Simulation summary

Q: What does Boltzmann equation in r2SCAN give for Hg$_{4}$CdTeSe$_{4}$ (I$\bar{4}$m2)?
A: The mean width of the phonons, as a share of their frequency, in r2SCAN at 300 K is 9.5 %.

Q: What does Boltzmann equation in r2SCAN give for CuMnGaS$_{3}$ (I$\bar{4}$2d) (temperature: 300)?
A: The mean width of the phonons, as a share of their frequency, in r2SCAN at 300 K is 2.3 %.

Task: estimate the Boltzmann equation in r2SCAN+rVV10 result for Sn$_{3}$Te$_{4}$ (R$\bar{3}$m) (temperature: 300).
Answer: mean width of the phonons, as a share of their frequency, in r2SCAN at 300 K 2.0 % and share of the lattice thermal conductivity that is tunnelling between modes at 300 K by the Boltzmann equation in r2SCAN 6.49 %

Q: What does Boltzmann equation in r2SCAN give for Y2FeCrO6 (P21/c) (temperature: 300)?
A: The mean width of the phonons, as a share of their frequency, in r2SCAN at 300 K is 2.0 % and the share of the lattice thermal conductivity that is tunnelling between modes in r2SCAN at 300 K is 8.19 %.

Q: What does Boltzmann equation in r2SCAN give for CsAsCl$_{4}$ (P2$_{1}$/c) (temperature: 300) (remark: relaxed again into space group Pbcm)?
A: The mean width of the phonons, as a share of their frequency, in r2SCAN at 300 K is 15.3 %.

Task: estimate the Boltzmann equation in r2SCAN result for BiMoO$_{4}$ (P2$_{1}$/c) (temperature: 300).
Answer: mean width of the phonons, as a share of their frequency, in r2SCAN at 300 K 2.4 % and share of the lattice thermal conductivity that is tunnelling between modes at 300 K by the Boltzmann equation in r2SCAN 12.23 %

Task: estimate the Boltzmann equation in r2SCAN result for CuPdS$_{2}$ (C2/m) (temperature: 300).
Answer: mean width of the phonons, as a share of their frequency, in r2SCAN at 300 K 8.8 %

Q: What does Boltzmann equation in r2SCAN give for two-layer pseudowollastonite (calcium metasilicate) (C2/c)?
A: The mean width of the phonons, as a share of their frequency, in r2SCAN at 300 K is 8.5 %.

Q: What does Boltzmann equation in r2SCAN give for CaAg$_{2}$Te$_{2}$ (P$\bar{3}$m1)?
A: The mean width of the phonons, as a share of their frequency, in r2SCAN at 300 K is 20.1 %.

Task: estimate the Boltzmann equation in r2SCAN result for gadolinium zirconate (Gd$_{2}$Zr$_{2}$O$_{7}$) (Fd$\bar{3}$m).
Answer: mean width of the phonons, as a share of their frequency, in r2SCAN at 300 K 11.7 %

Q: What does Boltzmann equation in r2SCAN give for Ag8SiS6 (Pna21)?
A: The mean width of the phonons, as a share of their frequency, in r2SCAN at 300 K is 40.2 %.

Task: estimate the Boltzmann equation in r2SCAN result for Cu$_{3}$SbTe$_{4}$ (I$\bar{4}$2m).
Answer: mean width of the phonons, as a share of their frequency, in r2SCAN at 300 K 1.5 %

Q: What does Boltzmann equation in r2SCAN give for NiVO$_{4}$ (C2/c) (temperature: 300)?
A: The mean width of the phonons, as a share of their frequency, in r2SCAN at 300 K is 1.4 % and the share of the lattice thermal conductivity that is tunnelling between modes in r2SCAN at 300 K is 2.96 %.

Q: What does Boltzmann equation in r2SCAN give for K$_{3}$Cu$_{3}$As$_{2}$ (R$\bar{3}$m)?
A: The mean width of the phonons, as a share of their frequency, in r2SCAN at 300 K is 8.5 %.